Simulation summary

| compound | space group | case | observed | theory | result |
|---|---|---|---|---|---|
| LiPt2La3Mg3 | P-62m, hexagonal | - | - | OFR2 | density of states within about 0.2 eV of the Fermi level 0.744 states/eV per atom |
| BaMn2PAs | I4mm | - | - | r2SCAN meta-GGA | net magnetic moment 0.81 μB/atom |
| KHCl2 | R-3m, rhombohedral | - | - | HISS | volume 31.0 Å³/atom |
| Mg4PbSSe4 | R3m, rhombohedral | - | - | MACE-MPA-0 (machine-learned potential) | formation energy -1.11 eV/atom |
| Cu2Pt9Ti | I4/mmm, tetragonal | I4/mmm-ordered, unlike-pair fraction 56% | - | MACE-MPA-0 (machine-learned potential) | volume 14.9 Å³/atom |
| triclinic CuWO4 | P-1 | +1% uniaxial strain along [001] | - | r2SCAN meta-GGA | density of states within about 0.4 eV of the Fermi level 0.346 states/eV per atom; energy relative to the unstrained cell 0.199 meV/atom; uniaxial stress, positive in tension 0.892 GPa |
| MoAlO2 | R-3m | at 16 GPa | - | optB88-vdW | density of states within about 0.2 eV of the Fermi level 0.240 states/eV per atom; mean Fermi velocity 6.832 10⁵ m/s |
| AlHf7C2N2 | Pmm2, orthorhombic | - | - | DFT-LDA | density of states within about 0.4 eV of the Fermi level 0.499 states/eV per atom |
| W2Ta5 | C2/m, monoclinic | - | - | PET-OMat-S (machine-learned potential) | volume 17.6 Å³/atom |
| WMgCd2O6 | P2_1/c, monoclinic | - | - | DFT (PBEsol) | volume 11.4 Å³/atom |
| Al3Ni2Nb | P4/mmm, tetragonal | - | - | AM05 | density of states within about 0.2 eV of the Fermi level 0.411 states/eV per atom |
| Nb4Pt2In5 | P2/m | - | - | r2SCAN meta-GGA | mean distance from the Nb site to its 12 nearest neighbours 2.978 Å |
| Ni3YB2 | P6/mmm, hexagonal | at the lattice parameters of YRh3B2 | - | r2SCAN meta-GGA | net magnetic moment 0.00 μB/atom |
| Xe | Im-3m | +2.4% shear strain between [001] and [110] | - | MGGAC | mean electron effective mass 0.48 m_e |
| Mn3Fe5 | I4/mmm, tetragonal | - | - | DFT (PBEsol) | transverse speed of sound in a polycrystal 3.498 km/s; elastic Debye temperature 529.1 K |
| B1 potassium fluoride | - | - | band gap = 10.8 eV | PBE0 | calculated band gap 9.09 eV |